Crystal & Space group & Case & Functional & Remark & Result \\
\hline
cubic perovskite SrIrO3 & Pm-3m & - & PBE+U & - & density of states N(E) averaged over approximately E$_{F}$ ± 0.2 eV 0.833 states/eV per atom \\
FePt2Ni & P3m1 & - & DFT-LDA & - & density of states N(E) averaged over approximately E$_{F}$ ± 0.2 eV 0.997 states/eV per atom; ⟨v$_{F}$⟩ 3.500 10⁵ m/s; electron spin polarization in an energy window around E$_{F}$ -36.90 %; maximum spin magnetic moment on a single atom 2.718 μ_B \\
CuAgYBaO$_{5}$ & P4mm & +1% biaxial strain parallel to (001), zero out-of-plane strain & DFT (PBE) & doubtful & density of states N(E) averaged over approximately E$_{F}$ ± 0.2 eV 0.428 states/eV per atom \\
CuBa$_{2}$Se$_{3}$ & P-6 & - & DFT (PBEsol) & - & density of states N(E) averaged over approximately E$_{F}$ ± 0.2 eV 0.934 states/eV per atom \\
rock-salt bismuth monoselenide & - & under 1 GPa pressure & DFT (PBE) & - & density of states N(E) averaged over approximately E$_{F}$ ± 0.2 eV 0.742 states/eV per atom; ⟨v$_{F}$⟩ 9.569 10⁵ m/s \\
Zr$_{2}$Ge$_{2}$TeO & P4mm & under 7.5 GPa pressure & TPSS & doubtful: the average over energy may be far from the value at the Fermi level itself, and can even change the other way & density of states N(E) averaged over approximately E$_{F}$ ± 0.2 eV 0.161 states/eV per atom \\
In$_{2}$Li$_{3}$ & P-3m1 & in the unit cell of Au$_{3}$In$_{2}$ & vdW-DF-cx & doubtful & density of states N(E) averaged over approximately E$_{F}$ ± 0.2 eV 0.324 states/eV per atom \\
SnNbTe$_{4}$ & P2/m & - & r2SCAN meta-GGA & - & density of states N(E) averaged over approximately E$_{F}$ ± 0.2 eV 0.426 states/eV per atom \\